crystal; symmetry; theory; result
cubic HgGeH₆; Fm3̄m; SevenNet-l3i5 (machine-learned potential); "isotropic shear modulus μ (Hill approximation) 19.06 GPa; VRH-averaged elastic modulus E 50.78 GPa; VRH Poisson's ratio 0.332; longitudinal sound velocity vl (polycrystalline) 3.889 km s⁻¹; aggregate shear-wave velocity VS 1.952 km s⁻¹; elastic Debye temperature θD 288.0 K"
tetragonal V₂CrIr₉; P4/mmm; HSE12; volume 14 A^3/atom